DFT results

Crystal	Space group	Case	Functional	Remark	Result
non-crystalline In-Ga oxide of metal composition In:Ga = 1:5	-	O atom (bonded to 3 Ga at 1.86 to 1.89 Å), defect-free, quenched sample 1	HSE06 on r²SCAN geometries	such values missed their lab check; a learned potential made the glass	C_Q (e²qQ/h) of ¹⁷O 5.15 MHz
aqueous cleavage of the Sn-O bond of Sn(OH)3-OZn(OH)(H2O)2 (a cluster model of an oxide of In, Ga, Zn or Sn, such as IGZO or ITO) by acid hydrolysis with H3O⁺	-	3 further explicit waters, etchant at 1 mol/L, hydrolysis	ωB97M-V/SMD//B3LYP-D4	this method missed its lab check; the metal has fewer neighbors than in many solids, so may react far more easily than its film; the metal may hold too few waters; ωB97M-V's barriers on metals are below measured ones; forms with a further bridge, which can be much lower, were left out	Δ‡G at 25 °C (greatest increase from the reactants or any preceding local minimum) 76.1 kJ mol⁻¹; log₁₀(k_TST/s⁻¹) per bond (25 °C, [etchant] = 1 M) -0.5
amorphous InGaZnO4 (cooled at 270 K/ps)	-	Ga atom (neighbours O at 1.84, 1.85, 1.99 and 2.10 Å; nearest metal In at 2.98 Å; 2.04 Å from the defect) with the most spin in its sphere at an O vacancy (charge +1; the missing O was bonded to 2 In and 1 Ga; nearest metals Ga at 2.0 Å, In at 2.3 Å, In at 2.6 Å, Zn at 2.8 Å and In at 3.1 Å)	DFT-r2SCAN	a learned potential made the glass; this form is never the stable one in HSE06	s-projected atomic spin population (PAW sphere) 0.047 electrons; α minus β p-electron population in the atom's PAW sphere 0.042 electrons; d spin density integrated over the atom's PAW sphere 0.005 electrons
SiO₂ (amorphous, dried, strained and exposed Si, free OH: 1.4/nm²)	-	surface Si atom (bonded to 4 O, and to N of the adsorbate; 1.5 Å below the adsorbate-free surface's top heavy atom) beside intact adsorbed pyridine, coverage 0.69 per nm²	PBEsol ΔSCF on r²SCAN+rVV10 geometries	its lab check passed, but had no case like this; one small patch, and a learned potential made the glass; the surface is metastable, as it has a lower form	Si 2p3/2 core-level binding energy (CLBE, from the surface's pre-adsorption vacuum level, aligned to one measured peak) 108.84 eV; ΔBE(Si 2p3/2) vs. the substrate peak 0.27 eV
m-ZrO₂	-	Zr-site Mg (Mg_Zr), with the pure elements as reservoirs	DFT-HSE06	a hybrid suits this metal reservoir poorly; not checked against measurements	formation energy (EF = Eg/2) 4.90 eV; most stable charge state with the Fermi level at midgap -2 e; defect formation energy of the 0 charge state for EF at the valence band edge 7.41 eV; defect formation energy of the -2 charge state for EF at the valence band edge 10.17 eV
amorphous indium gallium zinc oxide with an atomic ratio of In:Ga:Zn = 2:1:3	-	Zn atom (bonded to 5 O; to 4 O without the defect; 3.57 Å from the defect) at an O vacancy (charge +2; the missing O was bonded to 2 In, 1 Ga and 1 Zn; nearest metals In at 2.2 Å, Ga at 2.3 Å, In at 2.3 Å, Zn at 2.9 Å and Zn at 3.4 Å)	DFT-r2SCAN	such values missed their lab check; a learned potential made the glass; includes a lasting rearrangement of the glass	nuclear quadrupole coupling constant C_Q of ⁶⁷Zn -32.5 MHz; ηQ 0.39
polar orthorhombic (Pca21) HfO2 with Al on 6.25% of the cation sites and compensating vacancies on 1.56% of the O sites, with the dopants filling adjacent cation planes in turn, normal to the polar phase's c axis	-	stress-free, Hf30Al2O63 cell	DFT-PBEsol	not checked against measurements	lattice parameter a 5.217 Å; unit-cell parameter b 5.005 Å; unit-cell parameter c 5.033 Å
β-ZrF4(100) with one added ZrF4 unit	-	reaction Zr(hfac)4* → Zr(hfac)4(g) at the added Zr atom (originally bonded to 6 F), 1.54 nm² cell	rev-vdW-DF2//r²SCAN+rVV10	not checked against measurements; a state may be metastable; crowded by its periodic images	E_des of the etch product 1.12 eV
r-TiO₂ (rutile phase)	-	(101) film at +0.5% biaxial strain, space group P1	r²SCAN+rVV10	not checked against measurements; its symmetry isn't settled	O character of the VBM 0.96; Ti character of the CBM 0.97
AgMgY	P6̄2m	r2SCAN structure	r²SCAN + spin-orbit coupling + Boltzmann transport with a constant mean free path	the same calculation in r2SCAN missed its lab check; so anisotropic that a polycrystal's value can lie far from the mean	ordinary Hall coefficient R0 at 295 K in a weak field parallel to a (negative for electron-like carriers) 1.59 ×10⁻¹⁰ m³/C; ordinary weak-field Hall coefficient at 295 K with the field along the c axis (negative for electron-like carriers) 5.30 ×10⁻¹⁰ m³/C; ordinary RH at 295 K (low-field limit, directional average, negative if electron-like) 2.83 ×10⁻¹⁰ m³/C
amorphous SiOCN containing 11 atomic percent hydrogen (modeled as Si₄₀O₄₀N₁₈C₁₀H₁₄)	-	one Xe atom, at one cell's bottleneck, in a ring of 9 Si, 6 N and 3 O atoms, centred 1.75 Å from the nearest atom of the undisturbed glass, closest contact Xe to H 2.48 Å	PBE0-D3(BJ) on r²SCAN+rVV10 geometries	not checked against measurements; the glass is a bond-switching model	permeation activation energy EP (maximum along the most favorable pathway through the glass, measured from the free gas) 2.13 eV; energy barrier for diffusion along the easiest path through the glass (highest point minus lowest-energy site) 2.56 eV
Cl at the Σ13 (510)[001] STGB in fcc Cu	-	substituting for Cu 0.8 Å from the boundary plane, one solute atom per 0.98 nm²	DFT-r2SCAN	this method missed its lab check	impurity segregation energy with respect to the substitutional position in bulk Cu (negative = attractive) -1.40 eV